Calculations on MoSi₂ (001) on RuSi (100) with r2SCAN+rVV10 (remark: this method failed a lab check: work of separation) yield a work of separation of 4.11 J/m².
Calculations on Fm-3m Ag(111) on P-3m1 SrMg2Bi2(0001) with r2SCAN+rVV10 with HSE06 band edges (remark: this method failed a lab check: a barrier's change between two metals on one substrate) yield an electron barrier of 0.453 eV.
With r²SCAN, we obtain for the a-Nb₀.₆Ga₀.₄O₂.₁/4H-SiC interface (remark: a learned potential made the glass) an insulator density of 3.72 g/cm³ and an insulator's optical permittivity of 3.42.
Calculations on the a-ScO₀.₉₁N₀.₃₉/4H-SiC interface with r²SCAN (remark: a learned potential made the glass) yield an insulator density of 3.66 g/cm³ and an insulator's optical permittivity of 5.08.
With HSE, we obtain for rhombohedral ordered CdSe₀.₂S₀.₈ [R3m] a theoretical least direct gap of 1.68 eV and a theoretical band gap with spin-orbit coupling of 1.56 eV.
Calculations on InAs0.75P0.125Sb0.125/GaAs0.25P0.0625Sb0.6875 on GaSb(001) with HSE06 + SOC yield an electron barrier from the first layer into the second of 0.463 eV, a hole barrier from the first layer into the second of -0.415 eV, a theoretical first layer's gap of 0.231 eV and a theoretical second layer's gap of 0.279 eV.
With r2SCAN+rVV10, we obtain for TlErS₂ (0001) on tetragonal BaTiO₃ (100) a work of separation of 0.249 J/m², a shortest distance across of 2.90 Å and an interface dipole of 0.902 eV.
Calculations on NbSb₂ (20-1) on NbGa₃ (101), coincidence cell 3 with r2SCAN+rVV10 yield a work of separation of 2.26 J/m², a shortest distance across of 2.63 Å and a contact potential of 0.301 eV.
Calculations on Pnma MoGe2(001) on Pm-3m RuAl(100) with r2SCAN+rVV10 yield a work of separation of 5.70 J/m², a shortest distance across of 2.34 Å and a contact potential of -0.202 eV.
With HSE06 + SOC, we obtain for Al0.3125Ga0.6875N/Al0.4375Ga0.5625N on GaN(0001) (remark: this method failed a lab check: barrier for holes) a hole barrier from the first layer into the second of 0.0407 eV.
Calculations on Si (111)/SrIn₂O₄ (001), coincidence cell 2 with r2SCAN+rVV10 with HSE06 band edges yield a valence offset (film less substrate) of 3.04 eV and a conduction offset (film less substrate) of 0.669 eV.
With r2SCAN+rVV10 with HSE06 band edges, we obtain for TaB₂ (10-12) on top of ZnTe (100), coincidence cell 2 (remark: this method failed a lab check: a barrier's change between two metals on one substrate) an electron barrier of 0.700 eV and a hole barrier of 1.33 eV.
With HSE06 + SOC, we obtain for the junction between In₀.₃₇₅Al₀.₂₅Ga₀.₃₇₅Sb and In₀.₁₈₇₅Ga₀.₈₁₂₅Sb grown on GaSb(110) an electron barrier from the first layer into the second of -0.201 eV, a hole barrier from the first layer into the second of -0.0301 eV, a theoretical first layer's gap of 0.683 eV and a theoretical second layer's gap of 0.452 eV.
With r2SCAN+rVV10, we obtain for LaMg₃ (100) on TiB (101) a work of separation of 2.82 J/m², a shortest distance across of 2.35 Å and a contact potential of -0.603 eV.
With r2SCAN+rVV10, we obtain for Cu₆Sn₅ (100) on cubic CdS (110) a shortest distance across of 2.27 Å and an interface dipole of -0.156 eV.
With r2SCAN+rVV10 with HSE06 band edges, we obtain for TiCoSb (100)/BaSnO₃ (100), coincidence cell 2 a valence offset (film less substrate) of 2.53 eV and a conduction offset (film less substrate) of 1.35 eV.